First-principles data

CdAlSbSe in R3m, (11-20) surface, 15.2 Å film | HSE06 | E<sub>surf</sub>: 0.44 J/m2
PtNiF<sub>2</sub> in R-3m, No. 166, (11-20) face, 8.4 Å film | r2SCAN (remark: doubtful) | density of states N(E) averaged over approximately E<sub>F</sub> ± 0.2 eV: 0.332 states/eV per atom | spin polarisation near the Fermi level: -76.27 %
AlB<sub>2</sub> in P6/mmm, No. 191, (11-20) face, 6.0 Å film | vdW-DF3-opt2 | density of states N(E) averaged over approximately E<sub>F</sub> ± 0.2 eV: 0.243 states/eV per atom
Mo<sub>2</sub>RuCu in P4mm, No. 99, (110) face, 4.5 Å film | SOGGA (remark: doubtful) | density of states N(E) averaged over approximately E<sub>F</sub> ± 0.2 eV: 0.866 states/eV per atom
Y<sub>5</sub>Ir<sub>4</sub>In in P4/mmm, No. 123, (110) face, 9.4 Å film | PBEsol | work function Φ: 3.62 eV
RuCo<sub>3</sub> in P-3m1, No. 164, (10-10) face, 6.7 Å film | HSEsol (remark: doubtful: it includes the strain energy of another functional's geometry) | E<sub>surf</sub>: 2.29 J/m2
CsCl-type RhIn in Pm-3m, Fe substituting for In, 1 in 16 | r²SCAN+rVV10 | energy of substitution: 0.81 eV
Nb<sub>5</sub>Al<sub>3</sub> in I4/mcm, No. 140, (101) face, 9.1 Å film | r2SCAN | work function Φ: 4.13 eV
Y<sub>3</sub>PtAl<sub>3</sub>Ge<sub>2</sub> in P-62m, No. 189, (10-10) face, 18.0 Å film | LDA (remark: doubtful: it includes the strain energy of another functional's geometry) | E<sub>surf</sub>: 1.35 J/m2
Mg<sub>3</sub>Y<sub>3</sub>RhPd<sub>2</sub> in P-62m, No. 189, (10-10) face, 12.6 Å film | r2SCAN | ⟨d<sub>NN</sub>⟩: 2.793 Å | z<sub>max</sub> − z<sub>min</sub> of the slab's atomic positions: 11.22 Å | minimum nearest-neighbour distance: 2.688 Å
BaPd<sub>2</sub>Cu<sub>3</sub> in P6/mmm, No. 191, neutral native Ba interstitial, 36-atom cell | SG4 | density of states N(E) averaged over approximately E<sub>F</sub> ± 0.4 eV: 0.345 states/eV per atom
Ti<sub>4</sub>MoSi<sub>3</sub> in Cmmm, No. 65, neutral Ti-site vacancy, 32-atom cell, from the pure elements | PBEsol | E<sub>form</sub>: 1.70 eV
YTi3O6 in R3 | HSE06 | density of states N(E) averaged over approximately E<sub>F</sub> ± 0.4 eV: 0.242 states/eV per atom | E<sub>mix</sub> (ref. Ti<sub>2</sub>O<sub>3</sub> and Y<sub>2</sub>O<sub>3</sub>, both R-3c): 113.8 meV/atom
SnSi3C in C2/m | r2SCAN | density of states N(E) averaged over approximately E<sub>F</sub> ± 0.4 eV: 0.199 states/eV per atom
ScZr<sub>2</sub>N<sub>3</sub> in P-3m1, No. 164 | r2SCAN | density of states N(E) averaged over approximately E<sub>F</sub> ± 0.2 eV: 0.258 states/eV per atom
Pt<sub>7</sub>AlGe<sub>2</sub> in I4/mmm, No. 139, Sn atom occupying a Ge lattice site, 1 in 6 | PBEsol | density of states N(E) averaged over approximately E<sub>F</sub> ± 0.4 eV: 0.418 states/eV per atom
BaZrO3 in I4/mcm, Sn substituting for Zr, 1 in 8 | HISS (remark: doubtful) | theoretical largest eigenvalue gap in the neighborhood of the Fermi level: 5.716 eV | theoretical HOMO-LUMO gap: 5.716 eV; vs observed: undoped BaZrO3 (cubic perovskite, Pm-3m): band gap 5.3 eV
TeO<sub>3</sub> in P6<sub>3</sub>22, No. 182, Nb atom occupying a Te lattice site, 1 in 12 | HSE06 | M<sub>tot</sub> per cell: 1 μ_B | largest local spin magnetic moment μ<sub>spin</sub>: 0.135 μ_B
Nb<sub>2</sub>Cu<sub>3</sub>Al in P6<sub>3</sub>/mmc, No. 194, (10-10) face, 12.8 Å film | r²SCAN+D3(BJ) | work function Φ: 3.98 eV
ScZr2Fe in Pnma | r2SCAN | enthalpy of formation: 0.05 eV atom⁻¹
Zr<sub>5</sub>P<sub>2</sub>S<sub>4</sub> in R-3m, No. 166 | r²SCAN+D3(BJ) | a-axis length: 3.614 Å | c-axis lattice parameter: 56.02 Å
Sr<sub>3</sub>Pd<sub>7</sub>In<sub>2</sub> in C2/m, No. 12, neutral Pd-site vacancy (6-fold site), 36-atom cell, from the pure elements | MACE-MPA-0 (machine-learned potential) | E<sub>form</sub>: 1.68 eV
PbSn<sub>2</sub>ZnSe<sub>3</sub>S in P1, No. 1 | sX-LDA (remark: doubtful: it includes the strain energy of another functional's geometry) | E<sub>mix</sub> (ref. PbSn<sub>2</sub>ZnS<sub>4</sub> and PbSn<sub>2</sub>ZnSe<sub>4</sub>, both Cm): 7.704 meV/atom
Pd3Te2, (010) film, about 11 Å thick, with Se for the outermost Te | PBEsol | work function Φ: 4.83 eV
CaLa<sub>3</sub>In<sub>12</sub> in P4/mmm, No. 123, neutral In-site vacancy (site 1 of 5), 32-atom cell | r2SCAN | density of states N(E) averaged over approximately E<sub>F</sub> ± 0.4 eV: 0.468 states/eV per atom
Sn3Si5 in P-4m2, Ga substituting for Sn (site 2 of 2), 1 in 12 | HSE06 | theoretical largest eigenvalue gap in the neighborhood of the Fermi level: 0.610 eV | theoretical HOMO-LUMO gap: 0.000 eV
Pb<sub>5</sub>S<sub>2</sub>SeTe<sub>2</sub> in Imm2, No. 44, Br atom occupying a S lattice site (site 1 of 2), 25% Br | r²SCAN+rVV10 | theoretical largest eigenvalue gap in the neighborhood of the Fermi level: 0.472 eV | theoretical HOMO-LUMO gap: 0.000 eV
YbAu3 in Pmmn, (001) surface, 5.2 Å film | PBEsol (remark: doubtful: the cells may differ in a second way, such as a distortion that only some of them made, so their differences needn't come from the stated change) | work function Φ: 4.61 eV
Ru<sub>2</sub>Co<sub>2</sub>CuAl<sub>5</sub> in P4/mmm, No. 123, (110) face, 6.3 Å film | PBEsol | E<sub>surf</sub>: 2.17 J/m2
AgGaSTe in I2<sub>1</sub>2<sub>1</sub>2<sub>1</sub>, No. 24, Bi atom occupying a Te lattice site, 1 in 8 | PET-OMAD-S+D3(BJ) (machine-learned potential) | energy of substitution: 1.11 eV
Na<sub>5</sub>HCl<sub>4</sub> in I4/mmm, No. 139, (100) face, 7.8 Å film | HSE06 | IP: 5.93 eV
Sc<sub>2</sub>InSe in R-3m, No. 166 | SevenNet-0 (machine-learned potential) (remark: doubtful: it relaxed to a cell whose proportions differ from the given one's by over 8%) | enthalpy of formation: -1.05 eV atom⁻¹